When tetragonal Sc₂Ni₉Al (P4/mmm) is calculated with r²SCAN, the site moments (Sc) is -0.08 μB and the site moments (Al) is -0.03 μB.

We ran r2SCAN+U on MnSb3(PO4)4 (Pm) and found that its site moments (Mn) is 3.62 μB.

We ran r²SCAN on Rb2HgPuO6 (C2/m) and found that its site moments (Hg) is 0.05 μB and its site moments (Pu) is 1.08 μB.

We ran r2SCAN+U on brannerite-type MnV₂O₆ and found that its site moments (Mn) is 4.10 μB and its site moments (V) is 0.14 μB.

We ran r²SCAN on Fe8Si2B3 (Pmmn) and found that its site moments (Si) is -0.09 μB.

When rhombohedral Ba₂Sc₂Mg₁₅ (R3̄m) is calculated with r²SCAN, the site moments (Sc) is 0.44 μB.

When monoclinic Na₂Cu(CO₃)₂·3H₂O (P2₁/c) is calculated with r2SCAN+rVV10, the site moments (Cu) is 0.67 μB.

When rhombohedral CsK₂PuCl₆ (R3) is calculated with r2SCAN+rVV10, the site moments (Pu) is 4.71 μB.

We ran r²SCAN on tetragonal CeBiPuO₂ (I4mm) and found that its site moments (Ce) is 0.77 μB, its site moments (Bi) is -0.05 μB, its site moments (Pu) is 4.28 μB and its site moments (O) is -0.04 μB.

We ran r2SCAN+rVV10 on Rb2RhI2Br4 (Fmmm) and found that its site moments (Rh) is 0.25 μB and its site moments (I) is 0.13 μB.

When cubic Ti₂Fe₂₁B₆ (Fm3̄m) is calculated with r²SCAN, the site moments (Ti) is -1.00 μB and the site moments (B) is -0.21 μB.

We ran r2SCAN+U on tetragonal LiCuNiF₆ (P4₂nm) and found that its site moments (Cu) is 1.19 μB and its site moments (Ni) is -1.67 μB.

When orthorhombic CsZnPuTe₃ (Cmcm) is calculated with r2SCAN+rVV10, the site moments (Pu) is 4.97 μB.

When LaYGaSi (Amm2) is calculated with r²SCAN, the site moments (La) is 0.10 μB and the site moments (Y) is 0.12 μB.

We ran r²SCAN on tetragonal Fe₃Pt₂ (I4/mmm) and found that its site moments (Pt) is 0.43 μB.

We ran r²SCAN on HfFe2B2 (I4/mmm) and found that its site moments (Hf) is -0.04 μB, its site moments (Fe) is 2.06 μB and its site moments (B) is -0.05 μB.